Simulation summary

| Compound | Symmetry | Theory | Result |
|---|---|---|---|
| Cs2ZrBi2 | Ibam | r2SCAN+rVV10 | main component V_zz of the EFG tensor at Cs -3.20 ×10²¹ V/m²; asymmetry parameter η of the Cs EFG tensor 0.74; modulus of the cesium nuclear quadrupole coupling e²Qq/h 0.266 MHz; highest NQR transition frequency for Cs 0.054 MHz; main component V_zz of the EFG tensor at Zr -6.66 ×10²¹ V/m²; asymmetry parameter η of the Zr EFG tensor 0.10 |
| V4W3Rh | Pmmm | r²SCAN | main component V_zz of the EFG tensor at Rh 9.49 ×10²¹ V/m²; asymmetry parameter η of the Rh EFG tensor 0.31 |
| MgNiP2O7 | P-1 | r2SCAN+U | main component V_zz of the EFG tensor at Mg -1.00 ×10²¹ V/m²; asymmetry parameter η of the Mg EFG tensor 0.75; modulus of the magnesium nuclear quadrupole coupling e²Qq/h 4.82 MHz; highest NQR transition frequency for Mg 1.33 MHz; main component V_zz of the EFG tensor at Ni 8.26 ×10²¹ V/m²; asymmetry parameter η of the Ni EFG tensor 0.24 |
| Ca3Sn2N2 | I4/mmm | r²SCAN | main component V_zz of the EFG tensor at Sn -17.2 ×10²¹ V/m²; asymmetry parameter η of the Sn EFG tensor 0.00; main component V_zz of the EFG tensor at N 5.10 ×10²¹ V/m²; asymmetry parameter η of the N EFG tensor 0.00; modulus of the nitrogen nuclear quadrupole coupling e²Qq/h 2.52 MHz; highest NQR transition frequency for N 1.89 MHz |
| ZnInAlTe2Se2 | C2 | r2SCAN+rVV10 | main component V_zz of the EFG tensor at Te -24.5 ×10²¹ V/m²; asymmetry parameter η of the Te EFG tensor 0.72; main component V_zz of the EFG tensor at Se -17.9 ×10²¹ V/m²; asymmetry parameter η of the Se EFG tensor 0.32 |
| FeCo2SnN | P4/mmm | r²SCAN | main component V_zz of the EFG tensor at Fe -3.11 ×10²¹ V/m²; asymmetry parameter η of the Fe EFG tensor 0.00; main component V_zz of the EFG tensor at Co -6.34 ×10²¹ V/m²; asymmetry parameter η of the Co EFG tensor 0.48; modulus of the cobalt nuclear quadrupole coupling e²Qq/h 64.4 MHz; highest NQR transition frequency for Co 13.5 MHz |
| BiScOsO6 | P-31c | r²SCAN | main component V_zz of the EFG tensor at Bi -6.68 ×10²¹ V/m²; asymmetry parameter η of the Bi EFG tensor 0.00; modulus of the bismuth nuclear quadrupole coupling e²Qq/h 68.1 MHz; highest NQR transition frequency for Bi 11.4 MHz; main component V_zz of the EFG tensor at Sc 1.52 ×10²¹ V/m²; asymmetry parameter η of the Sc EFG tensor 0.00 |
| SrMg2FeH8 | P-3m1 | r²SCAN | main component V_zz of the EFG tensor at Sr -3.42 ×10²¹ V/m²; asymmetry parameter η of the Sr EFG tensor 0.00; modulus of the strontium nuclear quadrupole coupling e²Qq/h 25.3 MHz; highest NQR transition frequency for Sr 4.21 MHz; main component V_zz of the EFG tensor at Mg -0.41 ×10²¹ V/m²; asymmetry parameter η of the Mg EFG tensor 0.00 |
| Ca2Zn5Al3 | Ibam | r²SCAN | main component V_zz of the EFG tensor at Ca 1.08 ×10²¹ V/m²; asymmetry parameter η of the Ca EFG tensor 0.03; modulus of the calcium nuclear quadrupole coupling e²Qq/h 1.07 MHz; highest NQR transition frequency for Ca 0.229 MHz |
| Ca2FeRuB2 | P-4m2 | r2SCAN+rVV10 | main component V_zz of the EFG tensor at Ca -2.70 ×10²¹ V/m²; asymmetry parameter η of the Ca EFG tensor 0.13; modulus of the calcium nuclear quadrupole coupling e²Qq/h 2.66 MHz; highest NQR transition frequency for Ca 0.570 MHz; main component V_zz of the EFG tensor at Fe 6.86 ×10²¹ V/m²; asymmetry parameter η of the Fe EFG tensor 0.00 |
| ZrNiRhPd | Pmmm | r²SCAN | main component V_zz of the EFG tensor at Zr 0.78 ×10²¹ V/m²; asymmetry parameter η of the Zr EFG tensor 0.58; modulus of the zirconium nuclear quadrupole coupling e²Qq/h 3.34 MHz; highest NQR transition frequency for Zr 0.947 MHz; main component V_zz of the EFG tensor at Ni 1.32 ×10²¹ V/m²; asymmetry parameter η of the Ni EFG tensor 0.73 |
| alpha-NaVO3 | - | r²SCAN | main component V_zz of the EFG tensor at V -3.49 ×10²¹ V/m²; asymmetry parameter η of the V EFG tensor 0.58; modulus of the vanadium nuclear quadrupole coupling e²Qq/h 4.39 MHz; highest NQR transition frequency for V 0.907 MHz |
| V4Mn3Fe | Pmmm | r²SCAN | main component V_zz of the EFG tensor at Fe 0.64 ×10²¹ V/m²; asymmetry parameter η of the Fe EFG tensor 0.24 |
| MoNi2Rh | Pmm2 | r²SCAN | main component V_zz of the EFG tensor at Rh -2.41 ×10²¹ V/m²; asymmetry parameter η of the Rh EFG tensor 0.58 |
| Na2MgMnO4 | P2/m | r2SCAN+U | main component V_zz of the EFG tensor at Mg 1.45 ×10²¹ V/m²; asymmetry parameter η of the Mg EFG tensor 0.16; modulus of the magnesium nuclear quadrupole coupling e²Qq/h 6.99 MHz; highest NQR transition frequency for Mg 2.09 MHz; main component V_zz of the EFG tensor at Mn -6.92 ×10²¹ V/m²; asymmetry parameter η of the Mn EFG tensor 0.31 |
| Sr2Au12Zn5 | R-3m | r²SCAN | main component V_zz of the EFG tensor at Sr 5.18 ×10²¹ V/m²; asymmetry parameter η of the Sr EFG tensor 0.00; modulus of the strontium nuclear quadrupole coupling e²Qq/h 38.2 MHz; highest NQR transition frequency for Sr 6.37 MHz |
| TiAgZn4 | P6/mmm | r²SCAN | main component V_zz of the EFG tensor at Zn 5.76 ×10²¹ V/m²; asymmetry parameter η of the Zn EFG tensor 0.00; modulus of the zinc nuclear quadrupole coupling e²Qq/h 17.0 MHz; highest NQR transition frequency for Zn 5.10 MHz |
| Sr(BF4)3 | P63/m | r²SCAN | main component V_zz of the EFG tensor at Sr -1.26 ×10²¹ V/m²; asymmetry parameter η of the Sr EFG tensor 0.00; modulus of the strontium nuclear quadrupole coupling e²Qq/h 9.28 MHz; highest NQR transition frequency for Sr 1.55 MHz; main component V_zz of the EFG tensor at B -0.25 ×10²¹ V/m²; asymmetry parameter η of the B EFG tensor 0.58 |
| BaCa5Ag6 | Cmmm | r²SCAN | main component V_zz of the EFG tensor at Ba -1.08 ×10²¹ V/m²; asymmetry parameter η of the Ba EFG tensor 0.48; modulus of the barium nuclear quadrupole coupling e²Qq/h 6.16 MHz; highest NQR transition frequency for Ba 3.20 MHz |
| Y2Rh2Pd | P4/mbm | r²SCAN | main component V_zz of the EFG tensor at Y -7.58 ×10²¹ V/m²; asymmetry parameter η of the Y EFG tensor 0.24; main component V_zz of the EFG tensor at Rh 11.0 ×10²¹ V/m²; asymmetry parameter η of the Rh EFG tensor 0.53; main component V_zz of the EFG tensor at Pd 8.42 ×10²¹ V/m²; asymmetry parameter η of the Pd EFG tensor 0.00 |
| NbNi6Ga | P4/mmm | r²SCAN | main component V_zz of the EFG tensor at Nb 2.30 ×10²¹ V/m²; asymmetry parameter η of the Nb EFG tensor 0.00; modulus of the niobium nuclear quadrupole coupling e²Qq/h 17.8 MHz; highest NQR transition frequency for Nb 2.96 MHz; main component V_zz of the EFG tensor at Ga 0.19 ×10²¹ V/m²; asymmetry parameter η of the Ga EFG tensor 0.00 |
| Y2Mg2Cu | Ibam | r²SCAN | main component V_zz of the EFG tensor at Cu 2.75 ×10²¹ V/m²; asymmetry parameter η of the Cu EFG tensor 0.31; modulus of the copper nuclear quadrupole coupling e²Qq/h 14.6 MHz; highest NQR transition frequency for Cu 7.43 MHz |
| HfSnGe2O7 | C2 | r²SCAN | main component V_zz of the EFG tensor at Hf -18.5 ×10²¹ V/m²; asymmetry parameter η of the Hf EFG tensor 0.08; modulus of the hafnium nuclear quadrupole coupling e²Qq/h 1509 MHz; highest NQR transition frequency for Hf 323 MHz; main component V_zz of the EFG tensor at Sn 15.6 ×10²¹ V/m²; asymmetry parameter η of the Sn EFG tensor 0.64 |
| C8H28Cl8N4O2Sn | P-1 | r2SCAN+rVV10 | main component V_zz of the EFG tensor at Sn -1.05 ×10²¹ V/m²; asymmetry parameter η of the Sn EFG tensor 0.72; main component V_zz of the EFG tensor at O -13.8 ×10²¹ V/m²; asymmetry parameter η of the O EFG tensor 0.82; modulus of the oxygen nuclear quadrupole coupling e²Qq/h 8.55 MHz; highest NQR transition frequency for O 2.33 MHz |